Compound & Symmetry & Case & Functional & Remark & Result \\
\hline
calcium monosilicide & Cmcm & 0.2 atomic percent excess silicon & PBEsol + transition-state theory with r²SCAN vibrations & the same calculation in r2SCAN missed its lab check on diffusion in compounds; a lower path may exist & Arrhenius activation energy of the c-axis mass-transport diffusion coefficient of Ca (not the tracer coefficient) at 300 °C 1.15 eV; log10 D_Ca (cm²/s) at 100 °C, ∥ c, net transport, not tracer -21.5; log10 D_Ca (cm²/s) at 300 °C, ∥ c, net transport, not tracer -16.1; log10 D_Ca (cm²/s) at 400 °C, ∥ c, net transport, not tracer -14.6 \\
Al$_{2}$Ca & Fd-3m & 0.2 atomic percent excess aluminum & PBEsol + transition-state theory with r²SCAN vibrations & the same calculation in r2SCAN missed its lab check on diffusion in compounds; a lower path may exist & -d ln D/d(1/k$_{BT}$) at 300 °C, D being the net-transport (not tracer) diffusivity of Ca 1.45 eV; log10 D_Ca (cm²/s) at 100 °C, net transport, not tracer -23.8; log10 D_Ca (cm²/s) at 300 °C, net transport, not tracer -17.0; log10 D_Ca (cm²/s) at 400 °C, net transport, not tracer -15.1 \\